DFT results

CuP₂ (P2₁/c) / r2SCAN / E_form: -0.17 eV/atom [experiment: formation enthalpy = -121 kJ/mol (298.15 K)]
Pt0.857W0.143Se2 (P-3m1), random alloy / r2SCAN+rVV10 / E_form: -0.40 eV/atom
MgSiP₀.₇₃₃As₁.₂₆₇ (I4̄2d), configurationally random alloy / r2SCAN / E_form: -0.46 eV/atom
ordered BaHf₀.₂₅Ti₀.₇₅O₃ (I4mm) / r2SCAN / E_form: -3.46 eV/atom
cubic SrVO3 (Pm-3m) / r2SCAN+U / E_form: -2.94 eV/atom
MgSi₀.₇₅Ge₀.₂₅N₂ (Pna2₁), configurationally random alloy / r2SCAN / E_form: -1.21 eV/atom
Ti₃VN₄ (Cmmm) / r2SCAN / E_form: -1.79 eV/atom
BiCuF₆ (C2/m) / r2SCAN+rVV10 / E_form: -2.10 eV/atom
LaV₀.₃₇₅Y₀.₆₂₅O₃ (Pnma), configurationally random alloy / r2SCAN+U / E_form: -3.59 eV/atom
BaRuCrAs₂ (I4/mmm), configurationally random alloy / r2SCAN / E_form: -0.73 eV/atom
ternary skutterudite Ge3Ir2S3 (R-3) / r2SCAN / E_form: -0.59 eV/atom
Cu₂CdGeTe₂Se₂ (I4̄2m), configurationally random alloy / r2SCAN+rVV10 / E_form: -0.29 eV/atom
Ta0.75W0.25Se2 (P63/mmc), random alloy / r2SCAN+rVV10 / E_form: -0.85 eV/atom
GeSi2As3 (C2/m) / r2SCAN+rVV10 / E_form: -0.09 eV/atom
Cu₂.₆₆₇Ag₀.₃₃₃PSe₄ (Pmn2₁), configurationally random alloy / r2SCAN / E_form: -0.19 eV/atom
BaRuO₄ (P2₁/c) / r2SCAN / E_form: -1.81 eV/atom
Zr0.625Hf0.375O2 (P21/c), random alloy / r2SCAN / E_form: -3.76 eV/atom
BaSiF₆ (R3̄m) / r2SCAN / E_form: -3.84 eV/atom [experiment: formation enthalpy = -677.42 kcal/mol]
GdNi4Au (F-43m) / r2SCAN / E_form: -0.32 eV/atom
Mo₀.₅W₁.₅B (I4/mcm), configurationally random alloy / r2SCAN (remark: The cell didn't keep the structure that is given, since the atoms of one kind of site moved 0.16 Å together, so its values are those of a distorted form) / E_form: -0.29 eV/atom
C₈H₆Br₂Cu₂N₄ (P2₁/c) / r2SCAN+rVV10 / E_form: 0.03 eV/atom
Ca₄RuO₆ (R3̄c) / r2SCAN / E_form: -2.68 eV/atom
BaMo(PO₄)₂ (P1̄) / r2SCAN+U / E_form: -2.70 eV/atom
Zn₁.₅Mg₀.₅PN₃ (Cmc2₁), configurationally random alloy / r2SCAN / E_form: -0.69 eV/atom
GeS0.104Se0.896 (Pnma), random alloy / r2SCAN+rVV10 / E_form: -0.22 eV/atom
Ag₂GeS₃ (Cmc2₁) / r2SCAN / E_form: -0.30 eV/atom [experiment: formation enthalpy = -198 kJ/mol (298 K, EMF)]
Sr0.938Cr0.062O (Fm-3m), random alloy / r2SCAN / E_form: -2.86 eV/atom
BaZr₀.₆₁₉Ti₀.₃₈₁O₃ (Pm3̄m), configurationally random alloy / r2SCAN / E_form: -3.52 eV/atom
Al₀.₇₅Ti₀.₂₅N (P6₃mc), configurationally random alloy / r2SCAN / E_form: -1.50 eV/atom
Sr₃VTiO₇ (I4/mmm), configurationally random alloy / r2SCAN+U / E_form: -3.20 eV/atom
beta-Sn / r2SCAN / E_form: 0.13 eV/atom [experiment: Sn (grey tin, Fd-3m): formation enthalpy = -2.09 kJ/mol (298 K, relative to white tin)]
MgNiGe (Pnma) / r2SCAN / E_form: -0.36 eV/atom